## ordered CdPbS0.5Se1.5 (space group P3m1)
PET-OMAD-S (machine-learned potential) results
remark: without LO-TO splitting
highest Γ-point phonon frequency: 217 cm⁻¹

## Co2NpGe2 (space group I4/mmm)
DFT-PBEsol results
remark: without LO-TO splitting
highest Γ-point phonon frequency: 307 cm⁻¹

## CuTa (space group P2_1/m)
DFT-PBEsol results
remark: doubtful: it relaxed to a cell whose proportions differ from the given one's by over 8%; without LO-TO splitting
highest Γ-point phonon frequency: 254 cm⁻¹

## BiHfMg (space group P4/nmm)
SG4 results
remark: without LO-TO splitting
highest Γ-point phonon frequency: 232 cm⁻¹

## InGaMgSe4 (space group R3m)
DFT-PBEsol results
remark: without LO-TO splitting
highest Γ-point phonon frequency: 319 cm⁻¹

## NiTaTiSi5 (space group P4/mmm)
DFT-HSE06 results
remark: without LO-TO splitting
highest Γ-point phonon frequency: 377 cm⁻¹

## BeNaAs (space group P6_3/mmc)
DFT-PBEsol results
remark: without LO-TO splitting
highest Γ-point phonon frequency: 584 cm⁻¹

## Co2RuGeSi2 (space group Amm2)
PET-OMat-S (machine-learned potential) results
remark: without LO-TO splitting
highest Γ-point phonon frequency: 334 cm⁻¹